the Cu Σ11(113) grain boundary was studied in r²SCAN (VASP, on a learned potential's structure, cutoff ev: 450, grain ang: 15, mesh ang: 45, relaxed ang: 10), where its grain boundary energy (GBE) equals 0.36 J/m². a Σ27(552) grain boundary in Mo was studied in HSE06 (VASP, on a learned potential's structure, coarse mesh), where its grain boundary energy (GBE) equals 2.541 J/m². Within r²SCAN (VASP, on a learned potential's structure, mesh ang: 32), a (21-30) grain boundary in Ru is found to have a grain boundary energy (GBE) of 1.922 J/m².